{"formula": "the reaction HCOOH* → COOH* + H* on Ru(0001) precovered with 2.9 tmm per nm²", "case": "1.02 nm² cell, tmm: trimethylenemethane", "xc": "harmonic transition-state theory on RPBE//rev-vdW-DF2", "remark": "the barrier may be far too high, as the top wasn't joined to the reactant; no saddle, as the path falls straight to the products; the reactant is unbound in this method, so this means little", "log10(k_f/s⁻¹) at 200 °C": 9.9, "log10(k_f/s⁻¹) at 300 °C": 10.4, "log10(k_f/s⁻¹) at 400 °C": 10.8}
{"formula": "V_N near the interfaces of Si3N4 on polar-terminated GaN", "case": "1.4 Å into the GaN from its (0001) gallium-face interface with Si3N4 (interface 1)", "xc": "HISS", "remark": "one site in one model; the defect moves or rebonds away from this site; the same calculation in HSE06 missed its lab check", "Fermi level position above the GaN VBM where the stable charge state changes between +1 and -1 [eV]": 3.06}
{"formula": "reaction of Si(GeH3)3–GeH3 (model compound for SiGe) with HF and the H3O⁺ ion that cleaves the Si–Ge linkage in water", "case": "1 M pre-complexed etchant, +3 explicit H2O, direct reaction, no adduct formed", "xc": "ωB97M-V/SMD//B3LYP-D4", "remark": "this method missed its lab check", "ΔG(separated reactants → reactant complex) at 25 °C [kJ mol⁻¹]": 30.1, "relative Gibbs energy of the TS at 25 °C (Si-F formation, Si-Ge cleavage and 3 H transfers, separated reactants = 0) [kJ mol⁻¹]": 143.3, "G_rel of the product complex (25 °C, reference: infinitely separated reactants) [kJ mol⁻¹]": -23.8}
{"formula": "Cu", "sg": "Fm-3m", "case": "Ni-H pair (Ni on Cu's site and interstitial H), 108-site supercell", "xc": "RPBE on rescaled r2SCAN geometries", "remark": "not checked against measurements", "E_b of the most stable configuration found (E_b > 0 for attraction) [eV]": 0.186}
{"formula": "gas-phase dissociation YCp2(SiH3)⁺ (rearranged) → YCp(SiH3)⁺ + Cp", "xc": "ωB97M-V//ωB97X-D3(BJ)", "remark": "not checked against measurements", "D(0 K) [eV]": 3.25}
{"formula": "wurtzite GaN with 16.7% Zn and 16.7% Ti on the cation sublattice", "case": "(0001) layer under equibiaxial strain of 0%, one Ga32Zn8Ti8N48 special quasi-random cell, domain-wall-free polarity inversion through the h-BN-like layered structure", "xc": "HSE06 on r2SCAN+rVV10 geometries", "calculated bandgap (at the transition state) [eV]": 2.30}
{"formula": "zinc-blende BN", "case": "complex of a sulfur substitutional on nitrogen and an interstitial hydrogen atom, charge 0, C3v symmetry, local vibrational mode: the 2nd highest of 2, a bend or wag of H across its bond to B, 2-fold degenerate", "xc": "HSE06 at r2SCAN's lattice", "vibrational frequency in the harmonic approximation [cm⁻¹]": 1938}
{"formula": "zinc-blende GeSi", "sg": "F-43m", "case": "Co on Si's site, ordered model, neutral, 1 unpaired electron", "xc": "HSE06 (partly with r2SCAN force constants) + T-matrix and Boltzmann transport", "remark": "the same calculation in r2SCAN missed its lab check; leaves out scattering by the defect's spin or reorientation; rough, as its electronic state depends on the k-points; the real, disordered material conducts heat much less well", "critical defect density n_c for a 10% loss of lattice thermal conductivity (LTC) at 300 K [cm^-3]": 7.5e+17, "critical defect density n_c for a 50% loss of lattice thermal conductivity (LTC) at 300 K [cm^-3]": 1.7e+19}
{"formula": "bare (111)-oriented iridium surface", "case": "surface Ir atom (bonded to 9 Ir, and to C of the adsorbate; 0.2 Å above the adsorbate-free surface's top heavy atom) beside the adsorbed product of the step W(CO)6 → W(CO)5* + CO*, 0.98 nm⁻² coverage", "xc": "PBEsol ΔSCF on r2SCAN+rVV10 geometries", "remark": "its lab check passed, but had no case like this; the product may have lower forms", "E_B(Ir 4f7/2) (E_F = 0, calibrated to one experimental line) [eV]": 60.99, "E_B(Ir 4f7/2) − E_B(substrate Ir 4f7/2) [eV]": 0.18}
{"formula": "a-In–Ga–Zn–O with cation ratio In:Ga:Zn = 1:2:1", "case": "O atom (bonded to 3 In and 1 Ga; 3.22 Å from the defect) at an O vacancy (charge +2; the missing O was bonded to 1 In, 1 Ga and 1 Zn; nearest metals In at 2.1 Å, Zn at 2.3 Å, Ga at 2.6 Å, Ga at 3.7 Å and Ga at 3.9 Å)", "xc": "LAK on r2SCAN geometries", "remark": "such values missed their lab check; a learned potential made the glass", "¹⁷O quadrupolar coupling constant C_Q [MHz]": -3.34}
{"formula": "amorphous In-Zn oxide (In:Zn = 1:5)", "case": "10 non-hydroxyl O atoms (those within 4 Å of the defect) at interstitial H (charge +1; as a hydroxyl; nearest metals Zn at 2.4 Å, Zn at 2.4 Å, Zn at 2.5 Å, Zn at 2.8 Å and Zn at 2.8 Å)", "xc": "r2SCAN", "remark": "not checked against measurements; a learned potential made the glass; without the cell's charged background, about 0.2 eV higher per unit of positive charge", "initial-state ⟨E_B(defect) − E_B(no defect)⟩ for the O 1s level of the same atoms [eV]": 0.09}
{"formula": "Cl diffusion along the coincidence interface of Cu(111) with two sheets of 2H-MoS2", "case": "lattices matched 19:12 by surface cells, in-plane rotation 6.6°, MoS2 lattice strained to fit by -0.2% and -0.2%", "xc": "RPBE+D4", "remark": "the same calculation in r2SCAN missed its lab check; an idealized interface", "migration energy of the substitutional chlorine–copper vacancy complex along [-101] [eV]": 1.15, "migration energy of the substitutional chlorine–copper vacancy complex along [1-21] [eV]": 1.15}
{"formula": "a-In–Ga–Zn–O with cation ratio In:Ga:Zn = 1:4:1", "case": "O atom (bonded to 2 Ga and 1 Zn at 1.86 to 2.03 Å), defect-free, melt-quenched sample 6", "xc": "LAK on r2SCAN geometries", "remark": "such values missed their lab check; a learned potential made the glass; the sign means little, as η is near 1", "¹⁷O quadrupolar coupling constant C_Q [MHz]": -5.04}
{"formula": "gaseous Zr(NCO)4", "case": "name: tetrakis(isocyanato)zirconium", "xc": "binary-encounter-Bethe (BEB) theory on G0W0 levels//ωB97X-D3(BJ)", "remark": "not checked against measurements", "electron-impact ionization rate constant (Maxwellian EEDF, T_e = 2 eV) [m³/s]": 2.5e-16, "electron-impact ionization rate constant (Maxwellian EEDF, T_e = 3 eV) [m³/s]": 2.6e-15, "electron-impact ionization rate constant (Maxwellian EEDF, T_e = 5 eV) [m³/s]": 2e-14, "electron-impact ionization rate constant (Maxwellian EEDF, T_e = 10 eV) [m³/s]": 1.2e-13}
{"formula": "diamond cubic Si", "sg": "Fd-3m, #227", "case": "complex of a substitutional indium atom and an interstitial chromium atom, charge +1, spin 2, about Cs symmetry, nucleus: In with 4 Si at 2.45 to 2.68 Å and 1 Cr at 2.61 Å, part of the defect, 2.61 Å from the atom with the most spin", "xc": "r2SCAN on HSE06 geometries", "spin-up minus spin-down electron count in the atom's Voronoi cell [electrons]": -0.021}
{"formula": "the first transition state in the aqueous cleavage of the Si-Ge bond of Si(OH)3-Ge(GeH3)3 (a cluster model of SiGe) by water", "case": "3 further explicit waters, in pure water, associative path; at this point: Si-O forms", "xc": "B3LYP-D4/C-PCM", "r(Si–Ge_leaving) [Å]": 2.387, "absolute value of the imaginary frequency [cm⁻¹]": 104, "length of the partially formed Si-O bond [Å]": 2.258, "attack angle relative to the bond to the leaving group [degrees]": 88}